Within r²SCAN+rVV10, amorphous (SiO2)0.895(P2O5)0.105 (remark: a learned potential made the glass; this method failed its lab check; its conductivities tend to be low) is found to have a 100 K thermal conductivity by the Allen-Feldman (AF) method of 0.420 W/(m K), a 150 K thermal conductivity by the Allen-Feldman (AF) method of 0.583 W/(m K), a 200 K thermal conductivity by the Allen-Feldman (AF) method of 0.699 W/(m K), a 250 K thermal conductivity by the Allen-Feldman (AF) method of 0.784 W/(m K), a 400 K thermal conductivity by the Allen-Feldman (AF) method of 0.940 W/(m K) and a 500 K thermal conductivity by the Allen-Feldman (AF) method of 0.998 W/(m K).
Within r²SCAN+rVV10, amorphous Pb11.4Ge4.3As25.7Se58.6 (at.%) (remark: a learned potential made the glass) is found to have a harmonic vibrational heat capacity per unit mass at 500 K of 0.266 J/g·K and a harmonic vibrational heat capacity per unit mass at 600 K of 0.267 J/g·K.
amorphous SnO2–Ga2O3–In2O3 (60.1 mol% SnO2, 25.2 mol% Ga2O3, 14.7 mol% In2O3) was studied in r²SCAN+rVV10 (remark: a learned potential made the glass; this method failed its lab check; its conductivities tend to be low), where its 600 K thermal conductivity by the Allen-Feldman (AF) method equals 0.932 W/(m K).
Within r²SCAN+rVV10, amorphous P13Te76Se11 (at.%) (remark: a learned potential made the glass) is found to have a harmonic vibrational heat capacity per unit mass at 500 K of 0.224 J/g·K and a harmonic vibrational heat capacity per unit mass at 600 K of 0.225 J/g·K.